First-principles data

SevenNet-0 (machine-learned potential) predicts that CrGa2As2 (space group Ibam) has a lowest optical-branch frequency at the BZ center (negative for an imaginary mode) of 40.66 cm^-1.
DFT-PBEsol gives In2AlGa2P4As (space group Cm) (+1.2% uniaxial strain along [100]) a volume per atom of 22.8 Å³ per atom.
MACE-MPA-0 (machine-learned potential) predicts that ScTi$_2$As (space group Cmcm, orthorhombic) (at the lattice parameters of ScZr$_2$As) has a bulk modulus K of 38 GPa.
optB88-vdW predicts that SrAuGa$_6$ (space group P4/mmm, tetragonal) has a volume per atom of 21.5 Å³ per atom.
rev-vdW-DF2 gives PdTeO$_3$ (space group P2$_1$/m, monoclinic) ((001) in-plane biaxial strain of -1%) a volume per atom of 14.9 Å³ per atom.
PET-MAD-S 1.6 (machine-learned potential) predicts that Y$_4$AsN$_2$Se (space group P2/m, monoclinic) has an E$_f$ of -1.87 eV/atom.
r2SCAN+rVV10 gives La2CoNiC (space group P4/mmm) a calculated bandgap of 0.00 eV.
DFT (LDA) gives Mn$_2$IrRh$_2$PtAl$_2$ (space group P$\bar{4}$m2, tetragonal) an electronic density of states near the Fermi level (within about 0.2 eV) of 0.326 states/eV per atom, a spin polarisation near the Fermi level of 41.49 % and a largest atomic spin magnetic moment of 3.630 Bohr magnetons.
DFT-PBEsol gives NiSnN$_2$ (space group I$\bar{4}$2d, tetragonal) an E$_f$ of 0.34 eV/atom.
EAM (force field) predicts that Pd2Pt2Al (space group I4/mmm) (+3% uniaxial strain along [100]) has a volume per atom of 15.3 Å³ per atom.
DFT-PBEsol predicts that Heusler ScPd$_2$Pb has a volume per atom of 17.9 Å³ per atom.
DFT-PBEsol gives CaK$_2$Se$_2$ (space group P$\bar{3}$m1, trigonal) a conduction-band effective mass of 0.25 m_0.
DFT-PBEsol predicts that Sb4N6Se (space group Pnnm) (remark: doubtful: the gap is so narrow that the bands may be inverted) has a conduction-band effective mass of 0.24 m_0.
rMS-RPBEl predicts that MnSnGe (space group I4mm, tetragonal) (uudd state) has an electronic density of states near the Fermi level (within about 0.4 eV) of 0.610 states/eV per atom, a largest atomic spin magnetic moment of 2.907 Bohr magnetons and an energy difference ΔE with respect to the FM-initialised solution of 68.23 meV per Mn atom.
DFT-PBEsol gives YO (space group Fm-3m) a calculated bandgap of 0.00 eV.
DFT-PBEsol gives CrPt$_4$Ni$_3$ (space group I4/mmm, tetragonal) a lowest optical-branch frequency at the BZ center (negative for an imaginary mode) of 85.42 cm^-1.